HSE06 hybrid DFT gives O-vacancy defect near the interface between HfO2 and Ge(001) (1.1 Å into the amorphous HfO2 from interface 2, the lower (001) face of Ge against HfO2, at a site bonded to 1 Ge + 1 Hf) (remark: one site in one model; shallow levels aren't counted; includes a wider rearrangement of the stack; a nearby site is lower; a lower state of another sort isn't counted) an equilibrium charge state for any Fermi level position in the Ge gap of 0.00 e.